According to HSE06 hybrid DFT, the Zr_Al defect in AlN (charge -1, spin 1, about C3v symmetry, nucleus: Al with 4 N at 1.85 to 1.92 Å, 3.35 Å from the atom with the most spin, mean of 3 alike) (remark: the isotropic part lacks core polarization) has a ²⁷Al principal hyperfine constant A_ii (smallest in magnitude) of 3.43 MHz, an aluminum-27 A-tensor principal value ranked second by magnitude of 3.77 MHz and a largest-magnitude principal value of the ²⁷Al hyperfine tensor of 4.38 MHz.
According to HSE06 hybrid DFT, the Mo_Al defect in alpha-Al2O3 (space group R-3c, No. 167) (charge +1, spin 1, about C1 symmetry, nucleus: Al with 6 O at 1.85 to 1.97 Å, 3.28 Å from the atom with the most spin) (remark: the isotropic part lacks core polarization) has a ²⁷Al principal hyperfine constant A_ii (smallest in magnitude) of 8.58 MHz, an aluminum-27 A-tensor principal value ranked second by magnitude of 8.82 MHz and a largest-magnitude principal value of the ²⁷Al hyperfine tensor of 11.6 MHz.